DFT results

hexagonal Mo4ZnGeC2 (No. 187) was studied in DFT (r2SCAN), where its Ge quadrupolar coupling constant CQ (absolute value) equals 65.2 MHz, its highest Ge NQR frequency equals 10.9 MHz, its zz component of the C electric-field-gradient tensor in its principal axis system equals 0.21 ×10²¹ V/m² and its (Vxx − Vyy)/Vzz at the C site equals 0.00. orthorhombic TiNiRuZn (No. 47) was studied in DFT (r2SCAN), where its Ni quadrupolar coupling constant CQ (absolute value) equals 11.0 MHz, its highest Ni NQR frequency equals 6.23 MHz, its zz component of the Ru electric-field-gradient tensor in its principal axis system equals -10.0 ×10²¹ V/m², its (Vxx − Vyy)/Vzz at the Ru site equals 0.70, its Ru quadrupolar coupling constant CQ (absolute value) equals 111 MHz and its highest Ru NQR frequency equals 31.0 MHz.